Computed values

pristine (001) facet of C54-type TiSi2, F atom (bonded to Ti of the surface; one of 3 alike) of reacted ClF3 (split into Cl (on Ti) and 3 × F (on Ti)), coverage = 0.64/nm2; RPBE ΔSCF on r2SCAN+rVV10 geometries (remark: its lab check passed, but had no case like this; the thin slab distorts; the surface is metastable, as it has a lower form; other products may be lower); core-level F 1s binding energy (from the Fermi level, calibrated to one measured line): 683.66 eV
bare monoclinic ZrO2(-111), F atom (bonded to 3 Zr of the surface) of reacted F2 (split into 2 × F (on Zr)), coverage 0.75 per nm²; PBEsol ΔSCF on r2SCAN+rVV10 geometries (remark: its lab check passed, but had no case like this; other products may be lower); core-level F 1s binding energy (from the vacuum level of the adsorbate-free surface, calibrated to one measured line): 690.30 eV
amorphous Al2O3 with a surface fluorine density of 7.2 nm⁻², F atom (in F3Si; bonded to Si, and to Al of the surface) of reacted SiF4 (split into F3Si (on Al, F and O) and F (on Al)), coverage = 0.90/nm2; HSE06 ΔSCF on r2SCAN+rVV10 geometries (remark: its lab check passed, but had no case like this; one small patch, and a learned potential made the glass; the surface is metastable, as it has a lower form; other products may be lower); core-level F 1s binding energy (from the vacuum level of the adsorbate-free surface, calibrated to one measured line): 693.48 eV
HfO2 (amorphous, 6.7 surface OH per nm²), F atom (bonded to 2 Hf of the surface) of reacted F2 (split into 2 × F (on Hf)), coverage = 0.84/nm2; PBEsol ΔSCF on r2SCAN+rVV10 geometries (remark: its lab check passed, but had no case like this; one small patch, and a learned potential made the glass; other products may be lower); core-level F 1s binding energy (from the vacuum level of the adsorbate-free surface, calibrated to one measured line): 689.37 eV